{"compound": "wurtzite CoO(0001) with 5.7 bridging OH per nm² (a model of cobalt's native oxide)", "system": "reaction Ru(EtCp)2 → C14H17Ru* + H* (by C-H scission, and then H2O leaves to the gas; Ru(EtCp)2 = bis(ethylcyclopentadienyl)ruthenium) at a full inhibitor layer of 3-hexyne (bound by hexyne + H* → C6H11*; 2.8 per nm²), 1.40 nm² cell, gas at 10 Pa", "method": "transition-state theory on rev-vdW-DF2//r2SCAN+rVV10", "remark": "not checked against measurements; from a constrained structure, not a true saddle; the highest top is that of the by-product's leaving; the true top may be higher; this method nearly closes the oxide's gap; with estimated vibrations", "log10(net TOF / s⁻¹) at 150 °C, without competing reactions": -26.0, "log10(net TOF / s⁻¹) at 250 °C, without competing reactions": -21.3, "log10(net TOF / s⁻¹) at 350 °C, without competing reactions": -18.0}
{"compound": "TiN(100) (clean surface)", "system": "reaction Ru(cymene)(chd) → Ru(cymene)* + chd* (Ru(cymene)(chd) = (1,3-cyclohexadiene)(p-cymene)ruthenium) at a full inhibitor layer of acetic acid (bound by AcOH → C2H3O2* + ½ H2; 5.6 per nm²), in-plane cell area 1.78 nm², pressure of the gas 10 Pa", "method": "transition-state theory on rev-vdW-DF2//r2SCAN+rVV10", "remark": "not checked against measurements; a surface atom is drawn up, over an unknown barrier; from a constrained structure, not a true saddle; its electronic state is in doubt; the final products' energy is unknown; the inhibitors move aside, over an unknown barrier; with estimated vibrations", "log10(net TOF / s⁻¹) at 150 °C, without competing reactions": -79.2, "log10(net TOF / s⁻¹) at 250 °C, without competing reactions": -64.5, "log10(net TOF / s⁻¹) at 350 °C, without competing reactions": -54.6}
{"compound": "a-HfO₂ with a surface OH coverage of 6.7 per nm²", "system": "reaction O-[C6H15Si]* + Hf(NMe2)4 → O-Hf(NMe2)3* + [C6H15Si]NMe2 (Hf(NMe2)4 = tetrakis(dimethylamido)hafnium) at a full inhibitor layer of butyl(dimethylamino)dimethylsilane (bound by SiMe2(nBu)(NMe2) + H* → SiC6H15* + C2H7N; 2.5 per nm²), in-plane cell area 1.19 nm², pressure of the gas 10 Pa", "method": "transition-state theory on HSE06-D3(BJ)//r2SCAN+rVV10", "remark": "not checked against measurements; from a constrained structure, not a true saddle; one patch of a glass that a learned potential made; the final products' energy is unknown; with estimated vibrations", "log10(net TOF / s⁻¹) at 150 °C, without competing reactions": -52.5, "log10(net TOF / s⁻¹) at 250 °C, without competing reactions": -44.0, "log10(net TOF / s⁻¹) at 350 °C, without competing reactions": -38.1}
{"compound": "bare Ir(111)", "system": "reaction Ru(EtCp)2 → Ru(EtCp)* + EtCp* (Ru(EtCp)2 = bis(ethylcyclopentadienyl)ruthenium) at a full inhibitor layer of aniline (bound by aniline → aniline*; 1.3 per nm²), less one molecule per cell,, 1.59 nm² cell, gas at 10 Pa", "method": "transition-state theory on optB88-vdW//r2SCAN+rVV10", "remark": "not checked against measurements; from a constrained structure, not a true saddle; with estimated vibrations", "log10(net TOF / s⁻¹) at 150 °C, without competing reactions": 4.2, "log10(net TOF / s⁻¹) at 250 °C, without competing reactions": 4.1, "log10(net TOF / s⁻¹) at 350 °C, without competing reactions": 4.1}
{"compound": "Si(100)-(2×1), with one NH2 and one H on each dimer, and every NH2 on the same side of the row", "system": "reaction Si-H* + RuCp2 → Si-Ru(C5H5)* + CpH (RuCp2 = bis(cyclopentadienyl)ruthenium), 1.18 nm² cell, gas at 10 Pa", "method": "transition-state theory on optB88-vdW//r2SCAN+rVV10", "remark": "r2SCAN+rVV10 missed its lab check on sticking probabilities", "log10(net TOF / s⁻¹) at 150 °C, without competing reactions": -15.3, "log10(net TOF / s⁻¹) at 250 °C, without competing reactions": -12.1, "log10(net TOF / s⁻¹) at 350 °C, without competing reactions": -10.0, "log10(net TOF / s⁻¹) at 450 °C, without competing reactions": -8.4}
{"compound": "clean tungsten (110) surface", "system": "reaction Hf(NMe2)4 → Hf(NMe2)3* + NMe2* (Hf(NMe2)4 = tetrakis(dimethylamido)hafnium) at a full inhibitor layer of dichlorodimethylsilane (bound by SiMe2Cl2 → SiC2H6* + 2 Cl*; 2.0 per nm²), in-plane cell area 1.48 nm², pressure of the gas 10 Pa", "method": "transition-state theory on r2SCAN+rVV10", "remark": "not checked against measurements; the inhibitors move aside, over an unknown barrier; the product can fall back, so it assumes a further step that takes 1 s; with estimated vibrations", "log10(net TOF / s⁻¹) at 150 °C, without competing reactions": -6.9, "log10(net TOF / s⁻¹) at 250 °C, without competing reactions": -9.1, "log10(net TOF / s⁻¹) at 350 °C, without competing reactions": -10.8}
{"compound": "clean platinum (111) surface", "system": "reaction [C4H9O3P]H* + MoO2Cl2 → [C4H9O3P]MoO2Cl* + HCl at a full inhibitor layer of butylphosphonic acid (bound by BuPO3H2 → PC4H10O3* + ½ H2; 4.8 per nm²), in-plane cell area 1.67 nm², pressure of the gas 10 Pa", "method": "transition-state theory on r2SCAN+rVV10", "remark": "not checked against measurements; a chelated product may be lower; with estimated vibrations", "log10(net TOF / s⁻¹) at 250 °C, without competing reactions": -2.2, "log10(net TOF / s⁻¹) at 400 °C, without competing reactions": -1.8, "log10(net TOF / s⁻¹) at 550 °C, without competing reactions": -1.5}
{"compound": "Cu2O(100) with 5.6 bridging OH per nm² (a model of copper's native oxide), carrying the product of O-H* + Ru(EtCp)(NC4H4) → O-Ru(EtCp)* + pyrrole", "system": "reaction Ru(EtCp)* + H2 → RuH* + EtCpH, in-plane cell area 1.43 nm², pressure of the gas 10 Pa", "method": "transition-state theory on r2SCAN+rVV10", "remark": "not checked against measurements; a spin crossing wasn't calculated; the precursor's own reaction is doubtful; the product can fall back, so it assumes a further step that takes 1 s; with estimated vibrations", "log10(net TOF / s⁻¹) at 150 °C, without competing reactions": -14.8, "log10(net TOF / s⁻¹) at 250 °C, without competing reactions": -14.1, "log10(net TOF / s⁻¹) at 350 °C, without competing reactions": -12.9, "log10(net TOF / s⁻¹) at 450 °C, without competing reactions": -10.1}
{"compound": "amorphous SiO2 with 4.1 Si-CH3 per nm²", "system": "reaction Hf(NEtMe)4 → Hf(NEtMe)3* + NEtMe* (opening one of the surface's Si-O bonds; Hf(NEtMe)4 = tetrakis(ethylmethylamido)hafnium), 1.45 nm² cell, gas at 10 Pa", "method": "transition-state theory on optB88-vdW//r2SCAN+rVV10", "remark": "r2SCAN+rVV10 missed its lab check on sticking probabilities; a lower path may exist; may include the release of crowding strain; one patch of a glass that a learned potential made; the saddle covers only part of the step; the slab may have a lower form", "log10(net TOF / s⁻¹) at 150 °C, without competing reactions": -16.0, "log10(net TOF / s⁻¹) at 250 °C, without competing reactions": -14.5, "log10(net TOF / s⁻¹) at 350 °C, without competing reactions": -13.5, "log10(net TOF / s⁻¹) at 450 °C, without competing reactions": -12.8}
{"compound": "clean molybdenum (110) surface", "system": "reaction Ru(cymene)(chd) → C16H21Ru* + H* (by C-H scission; Ru(cymene)(chd) = (1,3-cyclohexadiene)(p-cymene)ruthenium), in-plane cell area 1.12 nm², pressure of the gas 10 Pa", "method": "transition-state theory on r2SCAN+rVV10", "remark": "this method missed its lab check on sticking probabilities; assumes that the H is carried off; crowded by its periodic images; the adsorbed molecule has a nearly broken bond", "log10(net TOF / s⁻¹) at 150 °C, without competing reactions": -6.9, "log10(net TOF / s⁻¹) at 250 °C, without competing reactions": -3.1, "log10(net TOF / s⁻¹) at 350 °C, without competing reactions": -0.6, "log10(net TOF / s⁻¹) at 450 °C, without competing reactions": 1.3}
{"compound": "clean copper (111) surface", "system": "reaction [C6H5FN]* + HfCl4 → Cl* + [C6H5FN]HfCl3 at a full inhibitor layer of FC6H4NH2 (bound by FC6H4NH2 → C6H5NF* + ½ H2; 5.4 per nm²), less one molecule per cell,, in-plane cell area 1.48 nm², pressure of the gas 10 Pa", "method": "transition-state theory on optB88-vdW//r2SCAN+rVV10", "remark": "not checked against measurements; a lower path may exist; from a constrained structure, not a true saddle; the separated products may be too high; the top may be a constrained point on the way into the layer; with estimated vibrations", "log10(net TOF / s⁻¹) at 150 °C, without competing reactions": -12.2, "log10(net TOF / s⁻¹) at 250 °C, without competing reactions": -9.8, "log10(net TOF / s⁻¹) at 350 °C, without competing reactions": -8.1}
{"compound": "hydroxylated hexagonal La₂O₃(0001) (10.0 OH/nm²)", "system": "reaction [C6H6N]* + MoCl5 → Cl* + [C6H6N]MoCl4 at a full inhibitor layer of aniline (bound by aniline + OH* → C6H6N* + H2O; 3.3 per nm²), in-plane cell area 1.20 nm², pressure of the gas 10 Pa", "method": "transition-state theory on rev-vdW-DF2//r2SCAN+rVV10", "remark": "not checked against measurements; from a constrained structure, not a true saddle; other bonds change too; the adsorbed precursor is ionized, so this holds only at about one per cell; the constraint may raise the top; the slab has a lower form; the surface has many forms, and lower ones may exist; with estimated vibrations", "log10(net TOF / s⁻¹) at 250 °C, without competing reactions": 2.0, "log10(net TOF / s⁻¹) at 400 °C, without competing reactions": 1.2, "log10(net TOF / s⁻¹) at 550 °C, without competing reactions": 0.7}